Computed values

[DFT (PBE)] triclinic LuTaO4 (lutetium tantalum oxide) (space group P1, No. 1): crystallographic density D_x = 8.993 g/cm3, ⟨d_NN⟩ = 1.973 Å, a-axis length = 7.258 Å, unit-cell edge length b = 7.261 Å, lattice parameter c = 7.680 Å [experimental value: LuTaO4 (phase not stated): density 9.75 g/cm³]
[DFT (PBEsol)] orthorhombic Si3GeSn2 (space group Imm2, No. 44), under uniaxial strain of -1.5% in the [010] direction: DOS within ~0.2 eV of E_F = 0.073 states/eV per atom, energy relative to the unstrained structure = 1.816 meV atom⁻¹, uniaxial stress (tension positive) = -1.584 GPa
[DFT (PBEsol)] hexagonal LiNa2CuSe2 (lithium sodium copper selenide) (space group P-6m2, No. 187): crystallographic density D_x = 3.874 g/cm3, ⟨d_NN⟩ = 2.627 Å, a-axis length = 4.148 Å, lattice parameter c = 7.894 Å, ⟨d⟩ from the Na site to its 14 NNs = 3.224 Å
[r2SCAN meta-GGA] tetragonal CaSi2 (calcium silicide) (space group I4/mmm, No. 139): enthalpy of formation = -0.14 eV/atom [experimental value: CaSi2 (R-3m): formation enthalpy -151 kJ/mol]
[DFT (PBE)] cubic TiSiO4 (space group F-43m, No. 216), pressure: 5 GPa: frequency of the lowest Γ-point optical mode (negative values denote imaginary frequencies) = -124.2 cm^-1
[RPBE+SOC] WMo2S6 (tungsten molybdenum sulfide), two-dimensional crystal, biaxial in-plane strain ε = +3.6%: ionization potential = 5.59 eV
[DFT (PBE)] monoclinic MgCdB4C4 (space group P2/m, No. 10): mean atomic volume = 10.3 Å³/atom
[GW (G₀W₀@PBE)] orthorhombic Ti2GeO6 (space group C222, No. 21), under uniaxial strain of +2.4% in the [100] direction: theoretical energy gap = 6.26 eV